## FeCaSi$_4$O$_{10}$ (space group P4/ncc)
Meep, on r²SCAN+U with the gap of HSE06 results
extinction ratio of the wire-grid polariser at a wavelength of 248 nm: 0.1 dB
pass-axis transmittance of the wire grid at 248 nm: 98 %

## Ni2V4O9 (space group Cc)
Meep, on r²SCAN+U with the gap of HSE06 results
extinction ratio of the wire-grid polariser at a wavelength of 248 nm: 20.8 dB
pass-axis transmittance of the wire grid at 248 nm: 53 %

## NiFeNbO4F2 (space group Pm)
Meep, on r²SCAN+U with the gap of HSE06 results
extinction ratio of the wire-grid polariser at a wavelength of 248 nm: 17.3 dB
pass-axis transmittance of the wire grid at 248 nm: 57 %

## testibiopalladite (PdSbTe)
Meep, on r²SCAN+rVV10 results
extinction ratio of the wire-grid polariser at a wavelength of 248 nm: 20.0 dB
pass-axis transmittance of the wire grid at 248 nm: 44 %

## SrV4O10 (space group P-1)
Meep, on r²SCAN+U with the gap of HSE06 results
extinction ratio of the wire-grid polariser at a wavelength of 248 nm: 14.5 dB
pass-axis transmittance of the wire grid at 248 nm: 59 %

## yttrium iron chromium oxide (Y$_2$FeCrO$_6$) (space group P2$_1$/c)
Meep, on r²SCAN+U with the gap of HSE06 results
extinction ratio of the wire-grid polariser at a wavelength of 248 nm: 9.1 dB
pass-axis transmittance of the wire grid at 248 nm: 72 %

## K2NiF4-type CoK$_2$F$_4$
Meep, on r²SCAN with the gap of HSE06 results
extinction ratio of the wire-grid polariser at a wavelength of 248 nm: -0.1 dB
pass-axis transmittance of the wire grid at 248 nm: 98 %

## Y$_5$Sb$_4$S (space group I4/m)
Meep, on r²SCAN+rVV10 results
extinction ratio of the wire-grid polariser at a wavelength of 248 nm: 32.6 dB
pass-axis transmittance of the wire grid at 248 nm: 44 %

## nickel titanium oxide (NiTi$_2$O$_5$) (space group Cmcm)
Meep, on r²SCAN with the gap of HSE06 results
extinction ratio of the wire-grid polariser at a wavelength of 248 nm: 16.0 dB
pass-axis transmittance of the wire grid at 248 nm: 58 %

## Sr2CoWO6 (space group No. 12)
Meep, on r²SCAN+U with the gap of HSE06 results
extinction ratio of the wire-grid polariser at a wavelength of 248 nm: 12.4 dB
pass-axis transmittance of the wire grid at 248 nm: 64 %

## titanium vanadium oxide (TiVO$_3$) (space group R3c)
Meep, on r²SCAN+U with the gap of HSE06 results
extinction ratio of the wire-grid polariser at a wavelength of 248 nm: 9.9 dB
pass-axis transmittance of the wire grid at 248 nm: 70 %

## VP$_2$O$_7$ (space group P2$_1$)
Meep, on r²SCAN+U with the gap of HSE06 results
extinction ratio of the wire-grid polariser at a wavelength of 248 nm: 9.7 dB
pass-axis transmittance of the wire grid at 248 nm: 62 %

## nickel manganese indium oxide (NiMnIn$_2$O$_6$) (space group P2$_1$/c)
Meep, on r²SCAN+U with the gap of HSE06 results
extinction ratio of the wire-grid polariser at a wavelength of 248 nm: 26.8 dB
pass-axis transmittance of the wire grid at 248 nm: 48 %

## lithium yttrium germanide (LiYGe) (space group P-62m)
Meep, on r²SCAN results
extinction ratio of the wire-grid polariser at a wavelength of 248 nm: 21.6 dB
pass-axis transmittance of the wire grid at 248 nm: 43 %

## Sc2RuAg3 (space group P4/mmm)
Meep, on r²SCAN results
extinction ratio of the wire-grid polariser at a wavelength of 248 nm: 24.5 dB
pass-axis transmittance of the wire grid at 248 nm: 49 %

## intermetallic Fe$_2$Pt$_5$ (space group C2/c)
Meep, on r²SCAN results
extinction ratio of the wire-grid polariser at a wavelength of 248 nm: 22.1 dB
pass-axis transmittance of the wire grid at 248 nm: 46 %

## intermetallic Y$_3$Al$_2$Sn$_2$ (space group Immm)
Meep, on r²SCAN+rVV10 results
extinction ratio of the wire-grid polariser at a wavelength of 248 nm: 27.7 dB
pass-axis transmittance of the wire grid at 248 nm: 48 %

## intermetallic Ca$_2$PdGa$_3$ (space group Cm)
Meep, on r²SCAN results
extinction ratio of the wire-grid polariser at a wavelength of 248 nm: 19.1 dB
pass-axis transmittance of the wire grid at 248 nm: 43 %

## fcc Co
Meep, on r²SCAN results
extinction ratio of the wire-grid polariser at a wavelength of 248 nm: 16.2 dB
pass-axis transmittance of the wire grid at 248 nm: 45 %

## calcium tin iridium oxide (Ca$_2$SnIrO$_6$) (space group P2$_1$/c), gap: own, wavelength: 248, period: 100, width: 30, height: 150
Meep, on r²SCAN with the gap of VASP's r²SCAN results
extinction ratio of the wire-grid polariser at a wavelength of 248 nm: 15.5 dB
pass-axis transmittance of the wire grid at 248 nm: 59 %

## O3-type CrNaO$_2$
Meep, on r²SCAN+U with the gap of HSE06 results
extinction ratio of the wire-grid polariser at a wavelength of 248 nm: 0.6 dB
pass-axis transmittance of the wire grid at 248 nm: 98 %

## sodium strontium iridium oxide (NaSr$_3$IrO$_6$) (space group R-3c)
Meep, on r²SCAN results
extinction ratio of the wire-grid polariser at a wavelength of 248 nm: 3.2 dB
pass-axis transmittance of the wire grid at 248 nm: 89 %

## beta-Cr$_2$CaO$_4$, gap: own, wavelength: 248, period: 100, width: 30, height: 150
Meep, on r²SCAN results
extinction ratio of the wire-grid polariser at a wavelength of 248 nm: 12.5 dB
pass-axis transmittance of the wire grid at 248 nm: 63 %

## PuPb2 (space group I41/amd)
Meep, on r²SCAN results
extinction ratio of the wire-grid polariser at a wavelength of 248 nm: 23.7 dB
pass-axis transmittance of the wire grid at 248 nm: 48 %